We ran PBEsol on ordered Mg$_{0.75}$Zn$_{0.25}$Se$_{0.25}$S$_{0.5}$Te$_{0.25}$ (Pmm2, no. 25) and found that its mean electron mass is 0.21 electron masses. When a gold-on-palladium substitution (site 2 of 4) in Fe$_2$Pd$_9$Bi (P4/mmm, no. 123) (1 out of 18) is calculated with SevenNet-l3i5 (machine-learned potential), the substitution energy is 0.09 eV. When a 2D slab of FeWO$_4$Cl (P4/nmm, no. 129) (2 monolayers) is calculated with rVV10 (remark: not the ground state), the net moment is 0.71 μB per atom. When K$_2$H$_4$CdCr$_2$O$_{10}$ (P$\bar{1}$, no. 2) is calculated with PBEsol, the shear modulus (Hill average) is 16.75 GPa, the Young's modulus (Hill average) is 43.63 GPa and the Poisson's ratio (Hill average) is 0.303. When a bromine-on-iodine substitution in ordered TiCl$_{1.5}$I$_{1.5}$ (P$\bar{6}$2m, no. 189) (1 out of 9) is calculated with r2SCAN+D3(BJ), the lattice constant a is 6.934 Å, the lattice constant c is 6.031 Å, the mean distance from the doped site to its 2 nearest neighbours is 2.605 Å and the change in volume per atom is -1.742 %. We ran TM on a neutral Al vacancy in In3AlAs2Sb2 (P1) (32-atom cell, from the pure elements) (remark: doubtful: it includes the strain energy of another functional's geometry) and found that its defect formation energy is 2.70 eV. We ran r2SCAN on a neutral tantalum-on-palladium antisite defect in Ta$_2$Pd (Fmmm, no. 69) (supercell size: 27 atoms) and found that its mean outward shift of the defect site's first shell of neighbours is 0.023 Å and its largest shift of a host atom is 0.110 Å. When a chlorine-on-selenium substitution (next to 3 Ba and 3 La) in BaLa$_2$Se$_3$ (P$\bar{3}$m1, no. 164) (1 out of 12) is calculated with SevenNet-0 (machine-learned potential), the substitution energy is 0.42 eV. When a neutral cobalt-on-copper antisite defect in CoCuO$_3$ (R$\bar{3}$, no. 148) (relative to the pure elements, supercell of 40 atoms) is calculated with PBEsol (remark: doubtful: the cells may be in different spin or electronic states, so their differences needn't come from the stated change), the defect formation energy is -1.24 eV. When a nickel-on-cobalt substitution in HoCoIn$_5$ (P4/mmm, no. 123) (1 out of 4) is calculated with r2SCAN+SOC (remark: doubtful), the density of states within about 0.4 eV of the Fermi level is 0.555 states/eV per atom. We ran HSE06 on an arsenic-on-nitrogen substitution in Ba$_3$ZnN$_2$O (P4/mmm, no. 123) (1 out of 8) and found that its calculated widest gap near the Fermi level is 1.653 eV and its calculated gap between filled and empty levels is 1.653 eV. When Ge$_3$Si$_4$C$_3$ (Cm, no. 8) is calculated with r2SCAN, the mean distance from Ge to its nearest neighbour is 2.123 Å. When the (100) surface of BaMg2AgSi (I4mm) (4.5 Å film) is calculated with r2SCAN+SOC, the work function is 2.31 eV. When the (11$\bar{2}$0) Ti$_2$Au$_2$C surface (R$\bar{3}$m, no. 166) (10.6 Å slab) is calculated with HISS (remark: doubtful: it includes the strain energy of another functional's geometry), the surface energy is 2.04 J/m². When Y$_2$RuNi$_3$Ga$_4$ (P$\bar{4}$m2, no. 115) is calculated with HSE06, the density of states within about 0.4 eV of the Fermi level is 0.406 states/eV per atom. We ran HSE06 on neutral hydrogen at an interstitial site in ordered Hf$_{4.5}$Ti$_{0.5}$In (P4/mmm, no. 123) (relative to the pure elements, supercell of 24 atoms) (remark: doubtful: it includes the strain energy of another functional's geometry) and found that its defect formation energy is -0.75 eV.